Computed values

Q: What does HSE give for a hydrogen interstitial defect in cuprite copper(I) oxide (net spin moment: 0 μB for charge +1, 1 μB for charge 0, metastable defect configuration for charge +1) (remark: such values missed their lab check)?
A: The luminescence band width at 0 K for capture of an electron by the defect with charge +1 is 0.15 eV and the emission linewidth at 0 K for hole capture by the 0 charge state is 0.15 eV.

Q: What does LAK on r2SCAN geometries give for an O atom (bonded to 3 Ga; 3.55 Å from the defect) at an O vacancy (charge +2; the missing O was bonded to 3 Ga; nearest metals Ga at 2.2 Å, Ga at 2.3 Å, Ga at 2.4 Å, Ga at 2.9 Å and Ga at 3.3 Å) in a-Ga-Zn-O (cation ratio Ga:Zn = 5:1) (remark: such values missed their lab check; a learned potential made the glass)?
A: The ¹⁷O NMR quadrupolar coupling parameter C_Q is 5.92 MHz.

Task: estimate the HSE06-D3(BJ)//r2SCAN+rVV10 result for the reaction O-H* + Hf(NMe2)4 → O-Hf(NMe2)3* + HNMe2 (first ligand exchange) on ($\bar{1}$11) surface of monoclinic HfO$_2$, hydroxylated with 2.3 terminal and 2.3 bridging OH plus 2.3 H$_2$O per nm² (A$_{cell}$ = 1.31 nm²).
Answer: calculated band gap of the thin slab before the reaction step (surface states included) 5.84 eV, slab HOMO energy vs. vacuum before reaction -7.30 eV, slab LUMO energy relative to vacuum before the reaction step -1.46 eV, calculated gap between the highest occupied and lowest unoccupied levels of the thin slab at the transition state (surface states included) 4.32 eV, calculated HOMO–LUMO gap of the thin slab after reaction (including surface states, any gaseous by-product removed) 4.39 eV and position of the slab's highest filled level on the vacuum scale following the reaction and release of any volatile product -5.49 eV

Q: What does r2SCAN+rVV10 give for the band of the twist of CH2 bonded to C and N (mixed with the wag of CH2 bonded to C and N; the higher in wavenumber of 2 such; one mode per cell) at the reacting site before the step O-H* + (O)2Hf(NEtMe)2* → (O)3Hf(NEtMe)* + HNEtMe (earlier: Hf(NEtMe)4 binds at O-H and loses NEtMe as HNEtMe, then the grafted group loses NEtMe as HNEtMe to another O-H) on amorphous SiO2 with 4.1 OH per nm² (1.5 nm² cell) (remark: one small patch, and a learned potential made the glass)?
A: The contrib. of named motion to band is 46 %.

Task: estimate the rev-vdW-DF2 result for an ordered monolayer of the sulfonic acid C10H5F17O3S (R-SO3H → RSO3* + ½ H2, R = 1H,1H,2H,2H-perfluorodecyl) on bare Pt(111) (3.75 molecules per nm², 1 per cell) (remark: this kind of calculation missed its lab check; such tilts were far too large; includes a rearrangement of the surface).
Answer: chain tilt θ$_t$ away from the perpendicular to the surface 33 °

Task: estimate the rev-vdW-DF2 result for an ordered monolayer of the alcohol C4H10O (R-OH → RO* + H*, R = butyl, H* on a surface anion) on bare tetragonal SrTiO3(001), TiO2-ended (packing density 3.3 molecules/nm², 1 per supercell).
Answer: total number of gauche linkages in the tails 0 per cell, mean number of adsorbate–substrate bonds 1 per molecule and O(molecule)–Ti(surface) bond length 1.83 Å

Q: What does PW6B95-D3(BJ)//ωB97X-D3(BJ) give for the product complex of the gas-phase ligand exchange ZrHCl3 + SiH4 → ZrH2Cl2 + SiH3Cl (singlet) (remark: not checked against measurements)?
A: The H − H(separated reactants) at 298 K is 88.9 kJ mol⁻¹.

Q: What does r2SCAN+rVV10 give for the band of the bend of OH bonded to Ga (mixed with the bend of OH bonded to two Zn; one mode per cell) at the reacting site before the step O-AlCl2* + H2O → O-AlCl(OH)* + HCl (earlier: AlCl3 monomer binds at O-H and loses Cl as HCl) on amorphous InGaZnO$_4$ with a surface OH density of 6.9 nm⁻² (1.2 nm² per periodic cell) (remark: one small patch, and a learned potential made the glass)?
A: The contrib. of named motion to band is 62 %.

Q: What does r²SCAN give for Ge on Si's site near the interface of HfO2/SiO2 on Si(001) (1.2 Å into the amorphous SiO2 from interface 2, the first interface of SiO2 with HfO2, at a site bonded to 4 O) (remark: one site in one model; one charge is only metastable; includes a wider rearrangement of the stack; the same calculation in HSE06 missed its lab check)?
A: The energy of the 0/-1 charge transition level above the valence-band maximum of silicon is 1.01 eV and the energy of the -1/-2 charge transition level above the valence-band maximum of silicon is -0.25 eV.

Q: What does r²SCAN give for InGaZnO$_4$ (R3m) containing 1.4×10²¹ cm⁻³ of I_O defects (2.78% of O sites) (Ga and Zn on distinct layers, neutral supercell dopants, site coordinated by 1 Ga + 3 Zn, host r2SCAN lattice constants, SOC neglected) (remark: not checked against measurements)?
A: The height of the Fermi level above the conduction band bottom for rigid-band doping of the pure crystal to the same free-electron density is 1.338 eV and the Fermi-level DOS of the undoped crystal in the rigid-band approximation (RBA) at the same electron density n is 2.1e+21 per eV per cm³.

Task: estimate the PBEsol on HSE06 geometries result for the gold-antimony pair (Au$_{\mathrm{Si}}$–Sb$_{\mathrm{Si}}$) in silicon (charge +1, spin 1/2, about Cs symmetry, nucleus: Si with 4 Si at 2.35 to 2.36 Å, 3.77 Å from the atom with the most spin, mean of 2 alike) (remark: the ground state is unsure).
Answer: Voronoi atomic spin population ρ 0.030 electrons

Task: estimate the PBEsol on r2SCAN geometries result for silver hopping between interstitial positions in niobium monocarbide (Fm$\bar{3}$m, cubic) (remark: not checked against measurements; the ideal crystal is unstable in this method).
Answer: barrier to long-range 3D migration 3.63 eV, dissolution energy of Ag at the rate-limiting saddle point (reference: bulk silver) 12.19 eV, energy of the true interstitial relative to the lowest-energy configuration, in which it occupies a host site 1.71 eV and E$_m$ for the direct interstitial mechanism, solute never residing on a host site 1.93 eV

Q: What does TASK give for interstitial H near the pseudomorphic Al$_{0.5}$Ga$_{0.5}$N/GaN(0001) interface (depth 2.7 Å in GaN from interface 1 between Ga-face (0001) GaN and Al$_{0.5}$Ga$_{0.5}$N, coordinated by 1 N at q = +1, by 3 Ga at q = -1) (remark: one site in one model; its depth differs with its charge; the same calculation in HSE06 missed its lab check)?
A: The (+1/-1) charge transition level above the VBM of GaN is 2.47 eV.

Task: estimate the HISS result for an O vacancy with added H and F near the interface of nitrided SiO2 on the polar faces of 4H-SiC (0.9 Å into the amorphous SiO2 from interface 1, the Si face, (0001), of 4H-SiC against nitrided SiO2) (remark: one site in one model; not checked against measurements).
Answer: E$_{bind}$ (free H and F atom reference, >0 = bound), q = +2 in both initial and final states 9.27 eV, E$_{bind}$ (free H and F atom reference, >0 = bound), q = +1 in both initial and final states 8.22 eV, E$_{bind}$ (free H and F atom reference, >0 = bound), q = 0 in both initial and final states 8.53 eV, binding energy (positive if bound) relative to a free H atom and a free F atom (Fermi level at the VBM of 4H-SiC) 9.27 eV, binding energy (positive if bound) relative to a free H atom and a free F atom (Fermi level at mid-gap of 4H-SiC) 8.53 eV and binding energy (positive if bound) relative to a free H atom and a free F atom (Fermi level at the CBM of 4H-SiC) 8.53 eV

Task: estimate the r2SCAN on HSE06 geometries result for N on C's site next to a vacancy of C in C (Fd-3m) (charge 0, spin 1/2, about Cs symmetry, nucleus: C with 3 C at 1.49 to 1.51 Å, with the most spin, mean of 2 alike) (remark: may be spin-contaminated).
Answer: Voronoi atomic spin population ρ 0.634 electrons

Q: What does r2SCAN+rVV10//rev-vdW-DF2 give for SiHCl$_3$* on NiSi$_2$(111) (Si-terminated) with 8.7 Cl per nm² pre-adsorbed (slab cell with a surface area of 1.15 nm²) (remark: the same calculation in rev-vdW-DF2 missed its lab check on clean surfaces; the surface itself rearranges)?
A: The E$_{ad}$ (negative = bound) is -0.35 eV and the change in adsorption energy relative to the clean surface (positive = weaker binding) is 0.05 eV.

Task: estimate the BEEF-vdW on rescaled rev-vdW-DF2 geometries result for subsurface interstitial F under the Si-terminated tetragonal WSi2(112) surface (the most weakly bound atom of an adsorbed layer of 9.7 F atoms/nm² (8 per cell), with the others left on the surface, most stable site up to 2.15 Å deep) (remark: the same calculation in rev-vdW-DF2 missed its lab check on pure metals; a host atom moved far off its site; metastable, as a structure with a displaced host atom lies lower; reference state: metastable, as a structure with another adatom moved lies lower).
Answer: ΔE relative to on-surface F 3.05 eV

Q: What does harmonic transition-state theory on r2SCAN+rVV10//rev-vdW-DF2 give for the reaction HCOOH* → COOH* + H* on Rh(111) precovered with 9.9 F per nm² (1.01 nm² cell) (remark: the same calculation in rev-vdW-DF2 missed its lab check on clean surfaces' barriers; the barrier may be too high, as the path starts above the reactants' lowest state; the slab's lower magnetic state isn't used)?
A: The log10 k$_f$(200 °C) in s⁻¹ is 2.0, the log10 k$_f$(300 °C) in s⁻¹ is 3.8, the log10 k$_f$(400 °C) in s⁻¹ is 5.1 and the log10 k$_b$ (s⁻¹ per site, unit coverages) at 300 °C is 5.3.

Q: What does TASK on r2SCAN geometries give for Tl-doped diamond (Fd-3m) with [Tl] = 2.8×10²¹ cm⁻³ (1.56 at.% on C sites) (without spin-orbit coupling, periodic arrangement of neutral dopant atoms, undoped bulk r2SCAN cell dimensions) (remark: not checked against measurements; the valence band edge is ill-defined)?
A: The calculated mean energy of the lowest minority-spin impurity band in the gap above the valence band edge is 0.62 eV, the calculated bottom of the lowest minority-spin dopant-induced band in the gap, with respect to the VBM is 0.36 eV, the calculated lowest minority-spin in-gap IB top above the VBM is 1.47 eV, the fractional occupancy of the lowest in-gap impurity band in the minority spin channel is 96 %, the percentage of the lowest minority-spin impurity band in the gap residing on Tl is 28 % and the projection of the lowest minority-spin in-gap impurity band onto the atoms adjacent to Tl is 38 %.

Q: What does r²SCAN give for a Ga atom (bonded to 4 O; 3.44 Å from the defect) at an O vacancy holding one H (charge +1; as H on metal; the missing O was bonded to 3 Ga; nearest metals Ga at 1.7 Å, Ga at 2.1 Å, Ga at 2.2 Å, Ga at 3.4 Å and Ga at 3.6 Å) in a-In-Ga-O (cation ratio In:Ga = 1:5) (remark: not checked against measurements; a learned potential made the glass; the structure isn't a minimum in HSE06; without the cell's charged background, about 0.2 eV higher per unit of positive charge; with the core hole its sign may differ)?
A: The initial-state Ga 1s core-level shift (CLS) from the mean Ga binding energy in the defect-free film is -0.19 eV and the Ga 1s binding energy shift without final-state effects, relative to the same atom in the absence of the defect is 0.09 eV.

Task: estimate the PBEsol on r2SCAN+rVV10 geometries result for a free-standing (100) film of 8 cation layers cut from tetragonal (P42/nmc) Hf0.5Zr0.5O2 (indexed on a 3.6 × 3.6 × 5.2 Å cell, Hf and Zr in alternate planes, with 3 NH3 taken up on each face per 37 Å² cell) (remark: not checked against measurements; the bare film is only metastable).
Answer: total-energy change on adsorption per NH$_3$ added to the pristine slab (negative if stabilizing) -1.026 eV

Task: estimate the r2SCAN on r2SCAN+rVV10 geometries result for intact adsorbed SiH3(NMe2) on uncovered (111) face of CoSi$_2$ with a terminal silicon–cobalt–silicon trilayer (0.91 nm⁻² coverage) (remark: at best metastable, as a reacted form is lower).
Answer: work function after adsorption 4.04 eV

Q: What does r2SCAN+rVV10 give for a 3-atom indium cluster adsorbed on the hydrogen-passivated 4H-SiC(0001) surface (one H per outermost Si) (most stable three-dimensional or standing geometry)?
A: The minimum In-In interatomic distance in the cluster is 2.90 Å, the d$_{min}$(H_surf) is 2.80 Å, the sum of the Bader charges of the cluster atoms is 0.08 e, the sum of the Hirshfeld spin moments of the cluster atoms is 2.8 Bohr magnetons and the cluster–support adhesion energy, E$_{adh}$ (gas-phase cluster fixed in the adsorbed geometry as reference, positive for binding) is 0.38 eV.

Task: estimate the r²SCAN result for Mn on Ga's site next to interstitial F in wurtzite GaN (P63mc) (in its lowest form at each charge) (remark: not checked against measurements).
Answer: V$_{rel}$ (q = +1, E$_F$ = VBM) 6.2 Å³, relaxation volume (charge state +1, electron reservoir at the CBM) 11.9 Å³, change in formation energy per unit tensile biaxial strain in the (001) plane for charge state +1 with the Fermi level at the valence band maximum -157 meV/%, strain derivative of the defect formation energy for uniaxial stress along [100] (tensile strain positive), charge state +1, E$_F$ at the VBM, minimum over defect orientations -59 meV/% and max. dE_f/dε over orientations (uniaxial stress ∥ [100], tensile ε > 0, q = +1, E$_F$ = E$_{VBM}$) -41 meV/%